Calculations on Rb4Pt2S2TeSe in Cm, no. 8 with hybrid DFT (HSE06) yield a formation enthalpy of -1.00 eV/atom.